Computed values

| formula | case | method | remark | result |
|---|---|---|---|---|
| Ni(tmeda)Cl$_{2}$* + AlH$_{2}$* → Ni(tmeda)Cl* + AlH$_{2}$Cl* on the Al/Ni-terminated NiAl(110) surface | tmeda: tetramethylethylenediamine | harmonic transition-state theory on optB88-vdW//rev-vdW-DF2 | the same calculation in rev-vdW-DF2 missed its lab check on barriers; the saddle is only one stage's, and another may be higher; DFT didn't follow the whole path | log10 k$_{fwd}$ (s⁻¹ per site, unit coverages) at 200 °C 11.5; log10 k$_{fwd}$ (s⁻¹ per site, unit coverages) at 300 °C 11.6; log10 k$_{fwd}$ (s⁻¹ per site, unit coverages) at 400 °C 11.7; log₁₀(k_−1/s⁻¹), reverse step, per site with θ = 1 for each reacting adsorbate, T = 300 °C 0.2 |
| AlBrCl$_{2}$* → AlBrCl* + Cl* on the Al-terminated Al$_{3}$Ti(110) surface | - | harmonic transition-state theory on optB88-vdW//rev-vdW-DF2 | the same calculation in rev-vdW-DF2 missed its lab check on barriers | log10 of the forward rate constant in s⁻¹ at 200 °C 10.3; log10 of the forward rate constant in s⁻¹ at 300 °C 10.8; log10 of the forward rate constant in s⁻¹ at 400 °C 11.1; log₁₀(k_−1/s⁻¹), reverse step, per site with θ = 1 for each reacting adsorbate, T = 300 °C 11.9; log10 of the reactive uptake coefficient per gas-surface collision at T = 300 °C 0.0 |
| reaction Ir(EtCp)(cod)* → Ir(cod)* + (EtCp)* on Ir(211) | cod: 1,5-cyclooctadiene | harmonic transition-state theory on r²SCAN+rVV10//rev-vdW-DF2 | the same calculation in rev-vdW-DF2 missed its lab check on barriers | log10 of the forward rate constant in s⁻¹ at 200 °C 7.7; log10 of the forward rate constant in s⁻¹ at 300 °C 8.8; log10 of the forward rate constant in s⁻¹ at 400 °C 9.5; log₁₀(k_−1/s⁻¹), reverse step, per site with θ = 1 for each reacting adsorbate, T = 300 °C -7.5; log10 of the reactive uptake coefficient per gas-surface collision at T = 300 °C 0.0 |
| the reaction SiClI* → SiI* + Cl* on Si-terminated TiSi(210) (axes b < c < a) | - | harmonic transition-state theory on optB88-vdW//rev-vdW-DF2 | the same calculation in rev-vdW-DF2 missed its lab check on barriers | log10 of the forward rate constant in s⁻¹ at 200 °C 11.1; log10 of the forward rate constant in s⁻¹ at 300 °C 11.5; log10 of the forward rate constant in s⁻¹ at 400 °C 11.7; log₁₀(k_−1/s⁻¹), reverse step, per site with θ = 1 for each reacting adsorbate, T = 300 °C 11.4 |